Computed values

1. Mg₄VO₅ (magnesium vanadium oxide) (I4/m, No. 87), (001) face, t_film = 8.5 Å: DFT-r2SCAN (remark: not the ground state) electron affinity 1.41 eV
2. WMoVSe₆ (tungsten molybdenum vanadium selenide) (Cm, No. 8), ultrathin sheet, 1 layer thick: DFT-r2SCAN electron affinity 5.18 eV
3. K₃CrH₆ (potassium chromium hydride) (Fm3̄m, No. 225), (110) face, t_film = 5.9 Å: DFT-r2SCAN electron affinity 1.02 eV
4. (100) In₂AlN₂As surface (Imm2, No. 44), t_film = 5.5 Å: rev-vdW-DF2 electron affinity 4.80 eV
5. Hf₅SSe₈Te (Cm, No. 8), ultrathin sheet, 2 monolayers: vdW-DF2 electron affinity 5.21 eV
6. NbSe₂IBr (P1̄, No. 2), ultrathin sheet, 4 monolayers: rVV10 electron affinity 4.36 eV
7. Fr₂RbSb (francium rubidium antimonide) (P6₃/mmc, No. 194), (0001) face, t_film = 6.0 Å: DFT-PBEsol electron affinity 1.77 eV
8. (010) GeS₂ surface (Fdd2, No. 43), t_film = 20.7 Å: DFT-r2SCAN electron affinity 4.46 eV
9. (001) orthorhombic TlO₄Cl surface (Pnma, No. 62), t_film = 11.2 Å: HISS electron affinity 2.11 eV
10. InGa₃Se₃S, ultrathin sheet: DFT-r2SCAN electron affinity 3.90 eV
11. Sc₂BiSbTe₆ (Cm, No. 8), ultrathin sheet, 2 monolayers: DFT (LDA) (remark: doubtful) electron affinity 4.71 eV
12. (110) Mg₂SSe surface (I4̄2d, No. 122), t_film = 12.3 Å: DFT-HSE06 electron affinity 2.96 eV
13. RbKS (Pnma), (100) surface, 12.2 Å film: DFT (LDA) electron affinity 0.53 eV
14. Rb₂CuAuCl₆ (rubidium copper gold chloride) (I4/mmm, No. 139), (100) face, t_film = 10.5 Å: DFT-PBEsol electron affinity 5.43 eV
15. ScInTe₃ (scandium indium telluride) (Cmc2₁, No. 36), ultrathin sheet, 2 monolayers: HLE17 electron affinity 5.68 eV
16. (112̄0) AlB₃As₄ surface (R3m, No. 160), t_film = 3.5 Å: DFT-HSE06 (remark: doubtful: this k-mesh is coarse for a metal) electron affinity 3.81 eV